Computed values

Within r²SCAN, interstitial O next to interstitial O in monoclinic HfO2 [P21/c] (charge -2, atom: Hf with 9 O at 2.06 to 2.74 Å, 2.1 Å from the defect) is found to have a Hf Bader charge q (ground state) of 2.63 e and a change in Hf Bader charge relative to the perfect crystal of -0.02 e.